DFT results

- GaInO₄Zn (P2/m, monoclinic), F interstitial neighboring Ga-site Al, Ga and Zn ordered in rows, charge 0, spin 1/2, about C1 symmetry, nucleus: Zn with 5 O at 1.96 to 2.20 Å, 2.2 Å from the atom with the most spin: r²SCAN on HSE06 geometries quadrupole coupling eQVzz/h of ⁶⁷Zn -7.43 MHz, net spin on the atom (in its Voronoi cell) 0.007 electrons
- OZn, Zn-site Pt, charge +1, spin 1/2, about Cs symmetry, nucleus: Zn with 4 O at 1.96 to 2.01 Å, 3.05 Å from the atom with the most spin, mean of 2 alike: r²SCAN on HSE06 geometries quadrupole coupling eQVzz/h of ⁶⁷Zn 7.84 MHz, net spin on the atom (in its Voronoi cell) 0.011 electrons
- Si, Si vacancy neighboring substitutional Zn, charge -2, spin 1, about C3v symmetry, nucleus: Zn with 3 Si at 2.38 Å, part of the defect, 3.58 Å from the atom with the most spin: DD-PBE0 on HSE06 geometries quadrupole coupling eQVzz/h of ⁶⁷Zn 51.8 MHz, net spin on the atom (in its Voronoi cell) 0.018 electrons